DFT results

orthorhombic MgZnS$_{2}$ (Pna2$_{1}$, #33), (001) biaxial strain, ε = +1% | DFT-r2SCAN | energy difference ΔE with respect to the unstrained lattice: 1.621 meV per atom | average in-plane stress (σ$_{xx}$ + σ$_{yy}$)/2 (tensile > 0): 1.213 GPa
trigonal ZnS (P3m1, #156), (0001) biaxial strain, ε = +1.6% | DFT-r2SCAN | energy difference ΔE with respect to the unstrained lattice: 4.917 meV per atom | average in-plane stress (σ$_{xx}$ + σ$_{yy}$)/2 (tensile > 0): 2.460 GPa
tetragonal Mg$_{2}$Zn$_{3}$O$_{5}$ (I$\bar{4}$m2, #119), (001) biaxial strain, ε = -3% | DFT-r2SCAN | energy difference ΔE with respect to the unstrained lattice: 8.551 meV per atom | average in-plane stress (σ$_{xx}$ + σ$_{yy}$)/2 (tensile > 0): -3.867 GPa
cubic BAs (F$\bar{4}$3m, #216), +3% uniaxial strain parallel to [001] | GFN1-xTB (tight binding) | energy difference ΔE with respect to the unstrained lattice: 9.045 meV per atom | tension-positive uniaxial stress: 7.453 GPa
monoclinic Lu$_{2}$InSn$_{3}$O$_{6}$ (C2/m, #12), (010) biaxial strain, ε = -3% | HSEsol+SOC (remark: doubtful) | energy difference ΔE with respect to the unstrained lattice: 22.60 meV per atom
trigonal AgAlS$_{2}$ (P3m1, #156), (10$\bar{1}$0) biaxial strain, ε = +1% | DFT-r2SCAN | energy difference ΔE with respect to the unstrained lattice: 1.935 meV per atom | average in-plane stress (σ$_{xx}$ + σ$_{yy}$)/2 (tensile > 0): 1.693 GPa
rock-salt SrO (Fm-3m), -2.4% biaxial strain in the (110) plane | WC | energy difference ΔE with respect to the unstrained lattice: 12.44 meV per atom | average in-plane stress (σ$_{xx}$ + σ$_{yy}$)/2 (tensile > 0): -4.929 GPa
rhombohedral PbSnTe$_{2}$ (R3m, #160), -2.4% uniaxial strain parallel to [1$\bar{1}$00] | CHGNet 0.3.0 (machine-learned potential) | energy difference ΔE with respect to the unstrained lattice: -0.166 meV per atom | tension-positive uniaxial stress: -0.234 GPa
Cu5Si (P-62m), -1% uniaxial strain along [11-20] | PET-MAD-S 1.6 (machine-learned potential) | energy difference ΔE with respect to the unstrained lattice: 0.613 meV per atom | tension-positive uniaxial stress: -1.634 GPa
monoclinic MgCd$_{2}$ZnSO$_{3}$ (Pm, #6), +1.6% axial strain along [010] at fixed cross-section | SevenNet-0 (machine-learned potential) | energy difference ΔE with respect to the unstrained lattice: 1.518 meV per atom | tension-positive uniaxial stress: 1.832 GPa
orthorhombic CdMgS$_{2}$ (Pmn2$_{1}$, #31), +2.4% axial strain along [001] at fixed cross-section | optB88-vdW | energy difference ΔE with respect to the unstrained lattice: 2.587 meV per atom | tension-positive uniaxial stress: 1.636 GPa
orthorhombic Ga$_{6}$AlAsSb$_{6}$ (Imm2, #44), -1% uniaxial strain parallel to [100] | PET-OMAD-S (machine-learned potential) | energy difference ΔE with respect to the unstrained lattice: 0.623 meV per atom | tension-positive uniaxial stress: -0.743 GPa
tetragonal CoNi$_{2}$Ga (P4/mmm, #123), -3% axial strain along [001] at fixed cross-section | DFT-HSE06 (remark: doubtful) | energy difference ΔE with respect to the unstrained lattice: -5.256 meV per atom | tension-positive uniaxial stress: -7.093 GPa
tetragonal LiCuSc$_{2}$Se$_{4}$ (I$\bar{4}$2m, #121), applied [100]–[001] shear of +5.4% | PET-OMat-S (machine-learned potential) | energy difference ΔE with respect to the unstrained lattice: 2.896 meV per atom | τ$_{shear}$: 0.690 GPa
orthorhombic SiS$_{2}$, -2.25% uniaxial strain parallel to [010] | rev-vdW-DF2 | energy difference ΔE with respect to the unstrained lattice: 0.251 meV per atom | tension-positive uniaxial stress: -0.115 GPa
monoclinic Pd$_{2}$Cl$_{5}$F$_{3}$ (Cm, #8), (001) biaxial strain, ε = -3.6% | WC | energy difference ΔE with respect to the unstrained lattice: 11.29 meV per atom | average in-plane stress (σ$_{xx}$ + σ$_{yy}$)/2 (tensile > 0): -2.818 GPa